Computed values

Crystal; Space group; Theory; Computed energy band gap [eV]
RbO3Br; R3m; hybrid DFT (HSE06); 5.07